Calculated properties

- UPTe [#139]: r2SCAN PDOS(E_F) of uranium 6d orbitals per eV per atom of U 0.062, PDOS(E_F) of uranium 5f orbitals per eV per atom of U 0.52, PDOS(E_F) of phosphorus 3p orbitals per eV per atom of P 0.16, PDOS(E_F) of tellurium 5s orbitals per eV per atom of Te 0.002, PDOS(E_F) of tellurium 5p orbitals per eV per atom of Te 0.10